Simulation summary

- TaNi (P4/mmm, tetragonal): r2SCAN density of states within about 0.2 eV of the Fermi energy 0.917 states/eV per atom, mean Fermi velocity ⟨v_F⟩ 4.728 10⁵ m/s, isotropically averaged Drude plasma energy 6.739 eV, unscreened plasma energy in the basal plane 6.861 eV, unscreened plasma frequency along c 6.490 eV, product of resistivity and electron mean free path, averaged over directions 5.724 10⁻¹⁶ Ω m²
- Cd₂Pb₂SeS₃ (C2, monoclinic), using the Cd₂Hg₂SeS₃ cell parameters: PET-MAD-S 1.6 (machine-learned potential) (remark: without LO-TO splitting) highest optical phonon frequency at Γ 340 1/cm
- ZrPd₅ (Cmmm, orthorhombic): WC density of states within about 0.2 eV of the Fermi energy 0.434 states/eV per atom
- α-cristobalite gallium phosphate: PET-OMAD-S (machine-learned potential) Voigt–Reuss–Hill shear modulus 22.70 GPa, VRH-averaged elastic modulus E 46.81 GPa, ν_H 0.031, longitudinal sound velocity v_l (polycrystalline) 3.827 km/s, shear sound speed (polycrystalline) 2.663 km/s, elastic Debye temperature θ_D 355.5 K
- Ga₅AlPAs₅ (P3m1, trigonal): PET-OMat-S (machine-learned potential) (remark: without LO-TO splitting) highest optical phonon frequency at Γ 360 1/cm
- cubic strontium chloride: PBEsol a-axis length 6.914 angstrom, density ρ 3.185 g/cm^3, average nearest-neighbor distance ⟨d_NN⟩ 2.994 angstrom, average distance between Sr and its 8 nearest neighbours 2.994 angstrom [measured: a = 7 Å (cubic), density 3.052 g/cm³ (cubic, 298 K)]
- KNaLi₂Be₄Sb₄ (C2/m, monoclinic): r2SCAN directionally averaged long-wavelength refractive index 3.033
- Au₃AsTe₄ (I4̄2m, tetragonal): r2SCAN (remark: without LO-TO splitting) highest optical phonon frequency at Γ 170 1/cm
- rock-salt ScSe (Fm-3m), -1% biaxial strain in the (001) plane: MACE-MPA-0 (machine-learned potential) lowest zone-center optical phonon frequency (negative if imaginary) 191.7 1/cm
- Rh3Pd (I4/mmm): PBEsol phonon-limited in-plane resistivity ρ_ab at 300 K 8.114 μΩ cm, 300 K lattice-scattering resistivity along c 11.54 μΩ cm, total EPC strength λ 0.383, mean free path of electrons at 300 K 5.764 nm
- alumina (Al₂O₃) (R3m, rhombohedral): PBEsol+D3(BJ) calculated E_g 4.17 eV [measured: Al2O3 (phase not stated): band gap 9.1 eV (single crystal, from linear temperature dependence to 0 K, VUV reflectance)]
- TaNb6Au (Pm-3): MACE-MPA-0 (machine-learned potential) lowest zone-center optical phonon frequency (negative if imaginary) 74.89 1/cm